Calculations on orthorhombic Al6GaInP4As4 in Imm2 with DFT-r2SCAN yield a ΔEf of -0.61 eV atom⁻¹.